Simulation summary

binary-encounter-Bethe (BEB) theory on G0W0 levels//ωB97X-D3(BJ) run on gaseous Zn(O2CH), name: (formato)zinc (remark: not checked against measurements) finished: electron kinetic energy at the ionisation cross-section peak (E_peak) = 98 eV
B3LYP-D4/C-PCM run on second intermediate in the aqueous cleavage of the Ti-O bond of Ti(OH)3-OSi(OH)3 (a cluster model of a silicate of Ti) by F⁻, 3 further explicit waters, etchant at 1 mol/L, a path on which the metal first binds the new group; at this point: with the bond whole and a new group other than water on the metal finished: length of the Ti–O bond to the leaving group = 2.563 Å, angle subtended at the central atom by the added group and the leaving group = 78 deg
DFT (r2SCAN) run on monoclinic HfO2 (space group P21/c, monoclinic), complex formed by Cu at an interstitial site and a Sn atom occupying a Hf lattice site, charge +3, atom: Cu with 4 O at 1.82 to 1.83 Å and 2 Hf at 2.58 Å, part of the defect finished: ground-state partial charge on copper from Bader analysis = 1.13 e
DFT (r2SCAN) run on amorphous indium-gallium oxide (2:1 In:Ga), O atom (bonded to 1 In and 2 Ga; 2.73 Å from the defect) at an O vacancy (charge +2; the missing O was bonded to 2 In and 2 Ga; nearest metals Ga at 2.3 Å, Ga at 2.3 Å, In at 2.4 Å, In at 2.4 Å and In at 3.6 Å) (remark: such values missed their lab check; a learned potential made the glass) finished: ¹⁷O quadrupole coupling constant (C_Q) = 4.46 MHz, EFG tensor asymmetry = 0.80
DFT (r2SCAN) run on amorphous gallium-zinc oxide (2:1 Ga:Zn), O atom (bonded to 1 Ga and 2 Zn; 3.15 Å from the defect) at an O vacancy holding one H (charge +1; as H on metal; the missing O was bonded to 2 Ga and 1 Zn; nearest metals Ga at 1.7 Å, Zn at 3.0 Å, Ga at 3.0 Å, Ga at 3.2 Å and Ga at 3.5 Å) (remark: not checked against measurements; a learned potential made the glass; includes a lasting rearrangement of the glass; without the cell's charged background, about 0.2 eV higher per unit of positive charge; with the core hole its sign may differ) finished: ΔEB(O 1s, initial state) with respect to the pristine-film O average = -0.19 eV, initial-state oxygen 1s core-electron binding energy minus that of the same atom without the defect = 0.60 eV
RPBE ΔSCF on r2SCAN+rVV10 geometries run on Rh(111) (clean surface), Cl atom (bonded to Si, and to Rh of the surface; one of 3 alike) of intact adsorbed SiHCl3, surface concentration Γ = 1.01 nm⁻² (remark: not checked against measurements; at best metastable, as a reacted form is lower) finished: BE(Cl 2p3/2) + Φ(adsorbate-free surface) − BE(Cl 2p3/2, Cl bonded to Si in SiHCl3 gas) = -1.16 eV
r2SCAN molecular dynamics run on clean Cu(110) + 8.4 Cl/nm², recoil ejection of CuCl from the surface, outward normal recoil on the CuCl moiety as a whole, bridging ligands shared with neighbours included, surface coordination 7 Cu-Cu/1 Cu-Cl/2 Cl-Cu, Cu 1.82 Å down from the highest atom, 0.72 nm² surface cell, 0 K, 5.587 eV, one trajectory finished: m(CuCl) within the atomic spheres at t = 141.97 fs = 0.00 μ_B, m(CuCl) within the atomic spheres at t = 167.93 fs = 0.00 μ_B, m(CuCl) within the atomic spheres at t = 203.66 fs = 0.00 μ_B, m(CuCl) within the atomic spheres at t = 243.84 fs = 0.00 μ_B
transition-state theory on r2SCAN+rVV10 run on Re_1 on Zn(0001) (remark: this method missed its lab check on barriers; functionals disagree on its spin) finished: jump rate per path along the easiest diffusion direction at 25 °C = 0.014 s⁻¹, jump rate per path along the easiest diffusion direction at 100 °C = 11 s⁻¹, jump rate per path along the easiest diffusion direction at 250 °C = 24000 s⁻¹, jump rate per path along the easiest diffusion direction at 400 °C = 1.7e+06 s⁻¹
r2SCAN+rVV10 on rev-vdW-DF2 geometries run on unmodified titanium (0001), ordered monolayer of the thiol C18H38S (R-SH → RS* + ½ H2, R = octadecyl), 5.39 molecules/nm², 2 per cell (remark: not checked against measurements; r2SCAN+rVV10's magnetism here may be an artefact) finished: bare-substrate work function = 4.62 eV
r2SCAN+rVV10 run on β-Si3N4(0001) with 6.0 NH2 and 6.0 NH per nm², gain peak (mostly the N-H stretch of NH bonded to two Si) in the infrared difference spectrum (after less before, reacting groups only, field normal to the surface, 20 cm-1 line width) of the step N-H* + HfCl4 → N-HfCl3* + HCl, 1.5 nm² cell (remark: not checked against measurements; the product may have lower forms) finished: IR band strength gained per cell, quoted for a single line with the same peak height = 2.4 km/mol
r2SCAN+rVV10 on r2SCAN geometries run on hydroxylated α-Al2O3(0001) with bridging OH at 15.3 per nm², recoil ejection of Al from the surface, Al recoil perpendicular to and away from the surface, site 1.76 Å below the outermost atom, 6 Al–O surface bonds, cell area 1.37 nm², 0 K (remark: not checked against measurements) finished: unrelaxed removal energy of neutral Al (all atoms fixed) = 17.55 eV
r2SCAN+rVV10 on rev-vdW-DF2 geometries run on bare rutile SnO2(110), ordered monolayer of the sulfonic acid C4H10O3S (R-SO3H → RSO3* + H*, R = butyl, H* on a surface anion), 2.33 molecules per nm², 1 per cell (remark: not checked against measurements; sensitive to the slab's thickness) finished: average reaction energy per adsorbate (uncoated surface and gas as reference, negative = favourable) = -3.74 eV